Calculated properties

Task: estimate the r²SCAN+rVV10 result for Ni (001) deposited on B-type pentoxide-structured Ta2O5 (110).
Answer: interface spacing 1.92 angstrom